Formula  Symmetry  System  Method  Remark  Result
Al1 As2 In3 Sb2  P3m1, no. 156  -2% uniaxial strain along [0001]  PET-OMAD-S (machine-learned potential)  -  strain energy E$_s$ 3.200 meV/atom; σ$_{uniaxial}$ (tensile > 0) -1.690 GPa
Ag2 Y1 Zn2  I4/mmm, no. 139  +2.4% biaxial strain in the (110) plane  PET-OMat-S (machine-learned potential)  -  strain energy E$_s$ 8.752 meV/atom; mean in-plane normal stress in the tension-positive convention 2.877 GPa
La3 N1 O1 S2  C2/m, no. 12  +1.5% shear strain between [100] and [010]  DFT-r2SCAN  -  strain energy E$_s$ 0.661 meV/atom; shear component of the stress tensor 0.632 GPa
HfSnPtSe6  R3  +2.4% biaxial strain in the (0001) plane, other dimensions held  r²SCAN+D3(BJ)  -  strain energy E$_s$ 11.52 meV/atom; mean in-plane normal stress in the tension-positive convention 2.973 GPa
O5 Sb2  Fdd2, no. 43  +2% biaxial strain in the (001) plane  PET-OMAD-S (machine-learned potential)  -  strain energy E$_s$ 2.837 meV/atom; mean in-plane normal stress in the tension-positive convention 1.389 GPa
Al3 In1 P2 Sb2  R3m, no. 160  +0.5% biaxial strain in the (0001) plane  PBEsol+D3(BJ)+SOC  -  strain energy E$_s$ 0.538 meV/atom; mean in-plane normal stress in the tension-positive convention 0.681 GPa
Ag2 Al2 S1 Se3  C2, no. 5  +3.6% uniaxial strain along [100]  DFT (LDA)  -  strain energy E$_s$ 4.368 meV/atom; σ$_{uniaxial}$ (tensile > 0) 1.812 GPa
rock-salt HfN  Fm-3m  +5.4% shear strain between [110] and [001]  optB86b-vdW  doubtful  strain energy E$_s$ 11.40 meV/atom